DFT results

Within DFT (r2SCAN), HfTiV2Si2 [Pmma] is found to have a density ρ of 7.03 g/cm³, a decomposition energy (negative if stable) of 17 meV/atom, a cohesive energy of 5.69 eV/atom and a density of states at the Fermi energy of 0.46 per eV per atom.

TiCo5 [P4/mmm] was studied in DFT (r2SCAN), where its density ρ equals 8.36 g/cm³, its decomposition energy (negative if stable) equals 34 meV/atom, its cohesive energy equals 4.82 eV/atom and its density of states at the Fermi energy equals 0.71 per eV per atom.

Within DFT (r2SCAN), Zr2NbCN2 [I4/mmm] is found to have a density ρ of 7.36 g/cm³, a cohesive energy of 7.33 eV/atom and a density of states at the Fermi energy of 0.294 per eV per atom.

TiPd3Zn2 [P2/m] was studied in DFT (r2SCAN), where its density ρ equals 9.52 g/cm³, its decomposition energy (negative if stable) equals 62 meV/atom, its cohesive energy equals 3.88 eV/atom and its density of states at the Fermi energy equals 0.46 per eV per atom.